First-principles data

PBEsol predicts that Cu2MgSc (Fm-3m) (wavelength: 250, thickness: 10) has a smallest eigenvalue of the plasma frequency tensor of 5.67 eV, a middle principal plasma frequency normalised by the highest of 1, a 250 nm reflectivity of 42 %, a plasmonic FOM (−Re ε/Im ε) at 250 nm of 0.03, a L* of 72 and an a* (CIE 1976 L*a*b*) of 2.

r²SCAN predicts that ZnSeS2 (Ama2) has a volume of 23.3 A^3/atom.

HSE06 predicts that TaK3F8 (P63mc) has a calculated minimum direct band gap of 6.14 eV, a calculated Eg (with SOC) of 6.08 eV, a theoretical density of 3.90 g cm⁻³ and an E_hull (compound itself excluded from the hull) of -2 meV per atom.

r²SCAN gives RuV2 (P-3m1) a calculated band gap of 0.00 eV.

r²SCAN predicts that Na3PO4 (Pmn21) has a hydrostatic piezoelectric charge coefficient of 0.4 pC/N, a minimum principal converse piezoelectric coefficient d with the field along the polar axis of -8.0 pC/N, a maximum shear piezoelectric coefficient of 18.3 pC/N and a largest squared coupling factor of the thickness-shear mode of 16.7 %.

an independent-particle absorption spectrum (r²SCAN+rVV10, shifted to HSE06's gap) predicts that PbSnO4H4 (C2) (gap: HSE06, wavelength: 589, thickness: 500) has an Abbe number (νd) of 19.9.

HSE06 predicts that CsAuO2H2 (C2) has a calculated band gap of 4.41 eV.

r²SCAN+rVV10 gives Li2TeI6 (R-3) a theoretical density of 4.79 g cm⁻³, an E_hull (compound itself excluded from the hull) of -25 meV per atom and a cohesive energy of 2.31 eV per atom.

r²SCAN, for the best-conducting or the mean polarisation predicts that RuLuB2 (Pnma) (wavelength: 633, thickness: 10) has an energy of the lowest-lying plasmon mode for the most conducting or the mean polarization of 20.78 eV.

r²SCAN gives In2NiBa (Cmcm) a width of the photon-energy interval showing hyperbolic behaviour of 0.00 eV, a chroma C* of 9, a L* of 78, an a* (CIE 1976 L*a*b*) of -1, a b* (yellowness/blueness) of 9 and a smallest eigenvalue of the plasma frequency tensor of 2.52 eV.

a calculation of effective masses (r²SCAN on HSE06+D3's structure, without spin-orbit coupling) predicts that ZrSe2S (P21/m) has an electron effective mass in the lightest direction of 0.10 m_e, an electron effective mass in the heaviest direction of 4.89 m_e, an electron DOS mass of 0.98 m_e, an interband spacing to the next-higher band at the electron band edge of 0.39 eV, a smallest splitting between the lowest and next conduction bands near the conduction band minimum of 0.15 eV and an absolute CBM offset between spin channels of 0.00 eV.

G₀W₀@r²SCAN (without spin-orbit coupling, for such light atoms) gives Li3PH2 (P4mm) a calculated spin-orbit-corrected G0W0 minimum direct gap of 3.97 eV and a calculated offset of the smallest direct gap above the band gap in G0W0 with SOC of 1.01 eV.

r²SCAN predicts that Mo3Te2O15 (Cc) has a theoretical density of 5.32 g cm⁻³, an E_hull (compound itself excluded from the hull) of 18 meV per atom and a cohesive energy of 4.80 eV per atom.

HSE06 with spin-orbit coupling gives TiCdCu2Se4 (I-42m) an Eg,dir − Eg (HSE06+SOC) of 0.15 eV and a SOC-induced band gap narrowing (HSE06) of 0.01 eV.

HSE06 predicts that AuLiS (Fddd) has a calculated minimum direct band gap of 2.22 eV.

PBE predicts that RuReW5Ta3 (P4mm) has a net magnetic moment μ of 0.00 Bohr magnetons per atom.

PBE0 predicts that orthorhombic CrLi3F6 has a net magnetic moment μ of 0.00 Bohr magnetons per atom.

r²SCAN gives AlBeTh (P-6m2) a volume of 21.0 A^3/atom.

r²SCAN with the coupling to phonons gives AuAgPd2 (I4/mmm) a Sommerfeld constant γ from r2SCAN of 4.65 mJ/(mol K²).

r²SCAN predicts that WGaGe2 (P42/mnm) has a volume of 19.0 A^3/atom.

r²SCAN, of the electrons alone, at long wavelengths gives W4SrNa3O7N5 (P1) a refractive index n of 2.738 and a linear birefringence of 0.433.

r²SCAN gives half-Heusler CoTiAs a calculated dE_g/d ln V of -1.73 eV, a bandgap shift per unit pressure of 9.8 meV per GPa and a calculated volume deformation potential of the minimum direct band gap of -2.71 eV.

r²SCAN+rVV10 gives YCoC (P42/mmc) a transport spin polarization (negative if minority spins dominate) of 0.0 %, a Fermi velocity (RMS average) of 2.46 10⁵ m/s, a lowest plasma frequency ωp along any direction of 2.05 eV, a bulk resistivity times mean free path, ρ0λ of 25.8 10⁻¹⁶ Ω m², a ρ0λ along the optimal transport axis of 22.7 10⁻¹⁶ Ω m² and a ρ0λ along the worst transport axis of 27.7 10⁻¹⁶ Ω m².

r²SCAN gives BaSbO3 (Pm-3m) a volume of 15.2 A^3/atom.